Simulation summary

formula & case & theory & remark & result \\
\hline
FE Hf0.5Zr0.5O2(111) (Pca2_1) between (111)-oriented rhodium plates with no voltage across them & 6 cation planes thick, ordered alloy, fcc Rh strained to fit the film, abrupt single-domain model, polarization counted from cubic fluorite, with 1/2 O added and 1/2 H added for each outermost cation at its top interface, polarized away from the top interface, at the interface that the polarization points toward & r²SCAN+rVV10 & not checked against measurements & area-normalised count of contacts from film hafnium to electrode rhodium 13.3 per nm²; shortest distance from a film hafnium atom to an electrode rhodium atom 2.91 Å; avg. contact length, film Hf to electrode Rh 3.25 Å \\
bare Si(100), with buckled dimers (p(2×2)) & band of the Si-N stretch of N bonded to two C and Si (mixed with the symmetric N-C stretch of CH3 bonded to N; one mode per cell) at the reacting site after the step SiMe3(NMe2) → SiMe3* + NMe2*, 1.2 nm² cell & PBEsol & not checked against measurements; the product may have lower forms; rough, from few k-points & I_IR per cell (in-plane, x + y) 21 km/mol \\
V_Ga close to the coherent Al0.25Ga0.75N/GaN(0001) heterointerface, Al0.25Ga0.75N strained to GaN & Al0.25Ga0.75N side of interface 2, which is the N-polar (000-1) face of GaN, 6.1 Å in, 4 N nearest neighbours & HSE06 & one site in one model; this method missed its lab check & ε(0/-1) − E_VBM, GaN 1.32 eV; depth of the (0/-1) level below the GaN conduction band minimum 1.89 eV; ε(0/-1) − E_VBM, Al0.25Ga0.75N 1.58 eV; depth of the (0/-1) level below the Al0.25Ga0.75N conduction band minimum 2.13 eV; ε(-1/-2) − E_VBM, GaN 1.67 eV; depth of the (-1/-2) level below the GaN conduction band minimum 1.55 eV \\
gaseous SbCl2(NEt2) & name: dichloro(diethylamido)antimony & binary-encounter-Bethe (BEB) theory on Hartree-Fock orbitals with an ωB97M-V threshold & not checked against measurements & electron-impact total ionization cross section (TICS) at 10 eV 0.241 Å²; electron-impact total ionization cross section (TICS) at 12 eV 0.810 Å²; electron-impact total ionization cross section (TICS) at 15 eV 2.99 Å²; electron-impact total ionization cross section (TICS) at 20 eV 8.16 Å²; electron-impact total ionization cross section (TICS) at 30 eV 15.6 Å²; electron-impact total ionization cross section (TICS) at 50 eV 21.6 Å² \\
the aqueous cleavage of the Si-Si bond of SiHF-Si on an edge of a ten-atom cage cut from silicon and capped with H, as on a (100) face (a cluster model of silicon) by HF with H3O⁺ & 3 further explicit waters, etchant at 1 mol/L, its parts already together, associative path & r²SCAN-D4/SMD//B3LYP-D4 & this method missed its lab check; in ωB97M-V/SMD it lies below a neighboring minimum, so is no barrier from that side & ΔG‡(TS1) vs. separated reactants (Si–F formation + H transfer, 25 °C) 50.1 kJ/mol \\
baddeleyite-type HfO2 & C–Nb defect pair (C_O–Nb_Hf), charge +2, spin 1/2, on the O site with 3 Hf at a mean 2.08 Å, about C1 symmetry, nucleus: Nb with 6 O at 1.99 to 2.19 Å and 1 C at 2.02 Å, part of the defect, 2.02 Å from the atom with the most spin & PBEsol on HSE06 geometries & transition-metal guests' couplings missed their lab check; the orbital term is left out, and may be large & anisotropic hyperfine constant b of ⁹³Nb (A∥ = a + 2b) -15.8 MHz \\
O dangling bond (backed by one Si) with Cl in place of the O near the interface of SiO2 on Si0.5Ge0.5(001) strained to Si & in the amorphous SiO2, 5.5 Å away from interface 1 & HISS & one site in one model; not checked against measurements & E_pass with Cl2 and O2 molecules, E_F at midgap of Si0.5Ge0.5, negative means exothermic -0.18 eV \\
[Hg(NH2OH)2(H2O)3]²⁺ dissolved in water & distorted square pyramidal, singlet, ligand bound by 2 amine N, protonated at O on N ×2; ligand, in any protonation state: hydroxylamine & ωB97M-V/SMD//B3LYP-D4 with no outer waters & - & highest occupied MO energy -11.094 eV; lowest virtual orbital energy ε_L (possibly a diffuse state) -0.043 eV; solvation free energy (continuum model) -897.7 kJ/mol; μ (center-of-mass origin) 2.05 D \\
monoclinic ZrO2 & Ir substituting for Zr (Ir_Zr), charge 0, spin 1/2, about C1 symmetry, nucleus: Zr with 7 O at 2.05 to 2.26 Å, 3.2 Å from the atom with the most spin & DD-PBE0 on HSE06 geometries & hardly checked against measurements for such a metal; the isotropic part lacks core polarization & b(⁹¹Zr) (axial hf coupling, A∥ = a + 2b) -1.47 MHz \\
gallium interstitial in amorphous ZrO2 & q = +3, mean over supercells & DD-PBE0 on r²SCAN geometries & not checked against measurements; a learned potential made the glass & overall barrier to travel 10 Å from the most stable position 3.58 eV \\
a-SiO2/a-InGaZnO4 stack & Si atom (bonded to 4 O at 1.61 to 1.67 Å; 4.1 Å from the defect's centre; 1.2 Å into the amorphous SiO2 from the interface) at an O vacancy with added N (charge +5; 0.9 Å into the amorphous InGaZnO4 from the interface) in a stack & HSE06 & one small model of the interface; includes a wider rearrangement of the stack; an unsure alignment; atoms move off their sites & ground-state Si partial charge from intrinsic atomic orbitals 1.79 e \\
Cl-adsorbed diamond(100) (θ = 7.9 Cl/nm², clean starting surface: 2×1, symmetric dimers) & reaction Cl(g) → Cl(surface), surface area of 1.01 nm² per cell & r²SCAN+rVV10 & this method missed its lab check on metals; r2SCAN+rVV10's magnetism here may be an artefact & coverage-averaged reaction energy, 0 → this coverage -3.48 eV \\